Within r2SCAN+U, CsMnMo2O8 [C2/m, monoclinic] is found to have a mean atomic volume of 19.1 Å³/atom.

Within r²SCAN, Ba8Pd3Pt2 [C2/m, monoclinic] is found to have a mean atomic volume of 41.9 Å³/atom.

K2Cu2HfTe4 [C2/m, monoclinic] was studied in r2SCAN+rVV10, where its mean atomic volume equals 27.7 Å³/atom.

C13H11BrO2 [P21] was studied in r2SCAN+rVV10, where its mean atomic volume equals 9.6 Å³/atom.

Within r2SCAN+U, KCuAsO4 [I-4] is found to have a mean atomic volume of 16.0 Å³/atom.

Er-123 (Ba2ErCu3O7) was studied in r²SCAN, where its mean atomic volume equals 13.1 Å³/atom.

KNaLaBiO5 [P4/nmm, tetragonal] was studied in r²SCAN, where its mean atomic volume equals 16.6 Å³/atom.

Within r²SCAN, Pd4PtAu4 [I4/mmm, tetragonal] is found to have a mean atomic volume of 16.1 Å³/atom.

anhydrous cesium alum (CsAl(SO4)2) [P-3m1, trigonal] was studied in r²SCAN, where its mean atomic volume equals 15.5 Å³/atom.

Within r²SCAN, SrEuH2Br2 [P4mm, tetragonal] is found to have a mean atomic volume of 21.3 Å³/atom.

BaPtIn3 [P4/nmm, tetragonal] was studied in r²SCAN, where its mean atomic volume equals 27.0 Å³/atom.

Within r²SCAN, FeCo4Zn [Cmmm, orthorhombic] is found to have a mean atomic volume of 11.4 Å³/atom.